First-principles data

tetragonal intermetallic HfMn2Zn3 (space group P4/mmm, No. 123)
functional: DFT-r2SCAN
magnetization M: 0.00 μB per atom

monoclinic tin chromium sulfide Sn2Cr3S8 (space group C2/m, No. 12)
functional: DFT-PBEsol
magnetization M: 0.62 μB per atom

hexagonal titanium vanadium nitride Ti2V3N5 (space group P-6m2, No. 187)
functional: DFT-HSE06
magnetization M: 0.20 μB per atom

cubic intermetallic ErPdBi (space group F-43m, No. 216)
functional: DFT-HSE06
magnetization M: 1.00 μB per atom

tetragonal intermetallic Co4AgRu5 (space group P4/mmm, No. 123), uniaxially strained by +2% along [100]
functional: vdW-DF-C09
remark: doubtful
magnetization M: 0.38 μB per atom

trigonal Al2CuGeO6 (space group P-3m1, No. 164)
functional: r2SCAN+D3(BJ)
magnetization M: 0.11 μB per atom

orthorhombic tungsten titanium oxide WTi3O8 (space group Immm, No. 71), +1.2% isotropic strain within the (001) plane
functional: DFT-r2SCAN
magnetization M: 0.17 μB per atom

tetragonal intermetallic V3Fe4 (space group I4/mmm, No. 139), -2% isotropic strain within the (001) plane
functional: DFT-PBEsol
remark: doubtful
magnetization M: 0.84 μB per atom

trigonal intermetallic Co3CuNi2 (space group P3m1, No. 156)
functional: DFT-r2SCAN
magnetization M: 1.11 μB per atom

tetragonal intermetallic NbMnPd6 (space group P4/mmm, No. 123)
functional: PBEsol+SOC
magnetization M: 0.57 μB per atom

monoclinic nickel aluminum chloride NiAlCl6 (space group C2/m, No. 12), +1.5% isotropic strain within the (100) plane
functional: PBEsol+SOC
magnetization M: 0.12 μB per atom

cubic barium cerium plutonium oxide Ba2CePuO6 (space group Fm-3m, No. 225)
functional: MGGAC
magnetization M: 0.40 μB per atom

cubic intermetallic Mn3Sn (space group Pm-3n, No. 223)
functional: WC
remark: not the ground state
magnetization M: 2.65 μB per atom

MnMo (space group P4/nmm), on the lattice of MnCr
functional: DFT-r2SCAN
magnetization M: 0.70 μB per atom

trigonal uranium copper arsenide UCu2As2 (space group P-3m1, No. 164)
functional: PBEsol+U+SOC
magnetization M: 0.35 μB per atom

CrPd12 (space group Im-3)
functional: r2SCAN-L
remark: not the ground state
magnetization M: 0.09 μB per atom

LaCuSb2O7Cl (space group P4/mmm), at 12 GPa
functional: MS0
remark: doubtful: the run may have ended in a false, metastable or unconverged electronic or spin state
magnetization M: 0.00 μB per atom

tetragonal cesium nickel chloride Cs2NiCl5 (space group P4/mmm, No. 123)
functional: r2SCAN+rVV10
magnetization M: 0.00 μB per atom

tetragonal intermetallic VCr2CoRh4 (space group I4/mmm, No. 139)
functional: DFT-PBEsol
remark: doubtful: the k-mesh, or the interpolation on it, may be too coarse
magnetization M: 0.17 μB per atom

tetragonal titanium niobium oxide TiNbO4 (space group I-4m2, No. 119)
functional: DFT-r2SCAN
magnetization M: 0.13 μB per atom

monoclinic MnCu2SiS3Se (space group Cm, No. 8), under 2.5 GPa
functional: r2SCAN0
magnetization M: 0.62 μB per atom

hexagonal manganese rhodium phosphide MnRhP (space group P-62m, No. 189)
functional: DFT (LDA)
magnetization M: 1.03 μB per atom
expt.: saturation moment per atom 1 μB (Fe2P type)

trigonal chromium vanadium titanium nitride CrVTiN3 (space group P3m1, No. 156)
functional: WC
remark: not the ground state
magnetization M: 0.38 μB per atom

tetragonal intermetallic VSn4 (space group I-42m, No. 121)
functional: optPBE-vdW
magnetization M: 0.00 μB per atom

orthorhombic ordered VS0.5Se1.5 (space group Pmn2_1, No. 31), biaxially strained by +3% in the (001) plane, cell otherwise fixed
functional: r2SCAN+rVV10
magnetization M: 0.35 μB per atom

CaCr2O5 (space group P21/m)
functional: DFT-HSE06
remark: not the ground state
magnetization M: 0.00 μB per atom

monoclinic C14H24N2NiO15P4 (space group C2/c, No. 15), under 4 GPa
functional: rVV10
magnetization M: 0.03 μB per atom

trigonal barium calcium cobalt oxide Ba3CaCo2O8 (space group P-3m1, No. 164)
functional: MS-B86bl
remark: not the ground state
magnetization M: 0.71 μB per atom

corundum-type V2O3 (space group R-3c), +1% biaxial strain in the (11-20) plane
functional: DFT-PBEsol
magnetization M: 0.44 μB per atom

hexagonal intermetallic LaNi5 (space group P6/mmm, No. 191), at the lattice parameters of PuNi5
functional: r2SCAN+SOC
magnetization M: 0.26 μB per atom

L21 AlCo2Zr, at the lattice parameters of ZrCo2Ga
functional: DFT-r2SCAN
magnetization M: 0.25 μB per atom
expt.: unstrained AlCo2Zr (L2_1, Fm-3m): saturation moment per atom 0.15 μB

monoclinic tantalum titanium selenide TaTi2Se6 (space group C2/m, No. 12), at the lattice parameters of TaSn2Se6
functional: DFT-PBEsol
magnetization M: 0.07 μB per atom